Simulation summary

When an O atom (bonded to 2 In and 2 Zn; 2.78 Å from the defect) at interstitial H (charge -1; as H on metal; nearest metals Zn at 1.7 Å, In at 2.1 Å, Zn at 2.9 Å, Ga at 3.0 Å and In at 3.2 Å) in amorphous InGaZnO4 is calculated with LAK on r²SCAN geometries (remark: such values missed their lab check; a learned potential made the glass; usually not the lowest form at this charge; includes a lasting rearrangement of the glass), the ¹⁷O C_Q is 2.07 MHz.